DFT results

According to r²SCAN+rVV10, the reaction BCl3(g) + H* → BCl2* + HCl(g) (exchange with a surface group; the two bonds swap partners) at a surface Sn atom next to Ge on H-covered Ge(001)-2×1 (2.56 nm² cell) (remark: not checked against measurements) has an activation energy from the adsorbed state of 1.44 eV, a saddle-point energy relative to the separated reactants of 1.03 eV, an activation energy of the reverse reaction starting from the adsorbed products of 0.66 eV and a max(Ej − Ei) over all states i and later states j of the reaction path, including the desorbed state of 1.44 eV.
According to r²SCAN+rVV10, the etch step CHF3(g) → CHF2 (on 1 As) + F (on 1 Ga) (CHF3 breaking its C-F bond) on clean In0.5Ga0.5As(110) surface (1.46 nm² cell) (remark: not checked against measurements; the alloy is an ordered stand-in) has an activation energy from the adsorbed state of 1.13 eV, a relative TS energy (separated reactants = 0) of 0.82 eV, a ΔE‡_rev of 1.54 eV and an effective barrier (largest energy rise from an earlier to a later state along the pathway) of 1.13 eV.
At the r²SCAN+rVV10 level, the reaction O-W(NtBu)2(NMe2)* + H2S → O-W(NtBu)2(SH)* + HNMe2 (co-reactant's ligand exchange; following O-H* + W(NtBu)2(NMe2)2 → O-W(NtBu)2(NMe2)* + HNMe2; the grafted W is bonded to one O of the surface) on α-cristobalite SiO2(101) surface with 4.9 single silanol groups/nm² (1.63 nm² cell) (remark: this method missed its lab check on barriers; a lower path may exist) shows an activation energy from the adsorbed state of 1.03 eV, a relative energy of the TS (separated reactants = 0) of 0.52 eV and an Ea,rev (from adsorbed products) of 1.38 eV.
According to HSE06-D3(BJ)//r²SCAN+rVV10 with a ωB97M-V cluster correction, the etch step (*Ge)2(*GeH)GeCl + HCl(g) → (*Ge)(*GeH)GeCl2 + *GeH (HCl breaking the Ge-Ge back bond) on Ge(100)-(2×1), with one H on each dimer atom (1.28 nm² cell) (remark: r2SCAN+rVV10 missed its lab check on barriers) has an activation energy from the adsorbed state of 1.75 eV, a relative TS energy (separated reactants = 0) of 1.47 eV, a ΔE‡_rev of 1.30 eV and an effective barrier (largest energy rise from an earlier to a later state along the pathway) of 1.75 eV.